First-principles data

Q: What does DFT-PBE give for a (11-20)-oriented trigonal GeMoO6Sr surface [#149] (7.7 Å slab)?
A: The EA is 5.72 eV.

Q: What does WC give for a (11-20)-oriented rhombohedral ordered Ga0.8Al0.2P0.8As0.2 surface [#160] (3.9 Å slab)?
A: The EA is 3.68 eV.

Task: estimate the DFT-r2SCAN result for the (11-20) surface of wurtzite SiGe [P63mc] (9.9 Å film, hydrogen-capped).
Answer: EA 3.13 eV

Q: What does DFT-r2SCAN give for the (010) surface of BiSbTe4 [C2/m] (9.2 Å film)?
A: The EA is 3.97 eV.